* BaPd<sub>2</sub>Al<sub>3</sub> in #191: r²SCAN+rVV10 shear modulus 33 GPa, modulus of elasticity in tension 89 GPa
* SrInGeH in #156: r²SCAN+rVV10 shear modulus 35 GPa, modulus of elasticity in tension 85 GPa
* CaPtGe in #62: DFT-PBEsol shear modulus 39 GPa, modulus of elasticity in tension 103 GPa
* Sr2Cu3Ge5 in Ibam: DFT-r2SCAN shear modulus 35 GPa, modulus of elasticity in tension 90 GPa